Simulation summary

| Formula | Space group | Theory | Theoretical energy gap [eV] |
|---|---|---|---|
| CuSi4P3 | Cm | DD-r2SCANH with spin-orbit coupling | 0.7 |